DFT (LDA) gives the ordered TlCl0.6Br0.4(010) surface (C2/m, no. 12) (4.4 Å film) (remark: doubtful: it includes the strain energy of another functional's geometry) a surface energy of 0.18 J/m².
MACE-MPA-0 (machine-learned potential) gives the Cu1 In1 Sn1(100) surface (P4/nmm, no. 129) (11.2 Å film) a surface energy of 0.48 J/m².
PET-MAD-S 1.6 (machine-learned potential) gives the (11-20) surface of RuPt2Al4 (R-3m) (10.5 Å film) a surface energy of 1.81 J/m².
DFT (PBEsol) gives the Ca1 Fe1 N1 P1(100) surface (P4/nmm, no. 129) (5.4 Å film) a surface energy of 1.96 J/m².
r²SCAN+D3(BJ)-ATM predicts that the C1 Nb1 V1(010) surface (C2/m, no. 12) (4.5 Å film) (remark: doubtful: it includes the strain energy of another functional's geometry) has a surface energy of 3.25 J/m².
hybrid DFT (HSE06) predicts that the Au1 Sb3 Sn4(110) surface (Pmn21, no. 31) (12.0 Å film) (remark: doubtful: it includes the strain energy of another functional's geometry) has a surface energy of 0.37 J/m².
DFT (LDA) gives the Br2 H1 K1(100) surface (I4/mcm, no. 140) (14.5 Å film) (remark: doubtful: it includes the strain energy of another functional's geometry) a surface energy of 0.23 J/m².
DFT (PBEsol) predicts that the Al1 Ca1 Mg1 Pt2(100) surface (I-4m2, no. 119) (12.3 Å film) has a surface energy of 1.17 J/m².